DFT results

compound; space group; system; theory; remark; result
MoRh2; P63/mmc, hexagonal; -; SevenNet-0 (machine-learned potential); without LO-TO splitting; ω_max(Γ) 201 1/cm
Ca6SSe5; C2/m, monoclinic; -; DFT-LDA; -; average volume per atom 24.1 Å³/atom
BeZn4S4Te; R3m; -3.6% uniaxial strain along [11-20]; HISS; -; average volume per atom 19.8 Å³/atom
aluminum vanadate; F-43m, cubic; -; LAK; -; ΔH_f -2.88 eV atom⁻¹
vanadium monosulfide; Cm, monoclinic; -; r2SCAN meta-GGA; -; ⟨d⟩ from the V site to its 5 NNs 2.354 Å
Ti2WB6; R-3m; -; rMS-RPBEl; -; electronic density of states near the Fermi level (within about 0.2 eV) 0.261 states/eV per atom
LuYTl2Te3S; Pm; on the lattice of LaYTl2Te3S; HSE06 hybrid DFT; -; calculated E_gap 1.59 eV
CdAlAsSe; R3m, rhombohedral; -; TPSS; -; ΔH_f -0.53 eV atom⁻¹